Computed values

Compound & Space group & experiment & Theory & Result \\
\hline
RbMnFeS3 & C2/c & - & r2SCAN+rVV10 & magnetization M 0.00 μB/atom \\
TbAu2Cd & Fm-3m & - & r²SCAN & formation enthalpy -0.74 eV/atom \\
Sc3Zr15In2 & Pm & - & r²SCAN & average volume per atom 23.2 Å³ per atom \\
FeCr(BO3)2 & P21/c & - & r2SCAN+U & formation enthalpy -2.37 eV/atom \\
Mn2SiN3 & Cc & - & r²SCAN & largest site-resolved magnetic moment 3.66 μ_B; μ_0M 0.00 T; energy of the lowest non-ferromagnetic order relative to the ferromagnetic state -266 meV per magnetic atom \\
CsLiHgS2 & I-4m2 & - & HSE & calculated smallest direct gap 2.27 eV \\
SrCd2TeO6 & P21 & - & HSE & calculated E_gap 3.02 eV \\
CaCO3 & P41 & CaCO3 (calcite, R-3c): formation enthalpy = -1206.9 kJ/mol & r²SCAN & formation enthalpy -2.37 eV/atom \\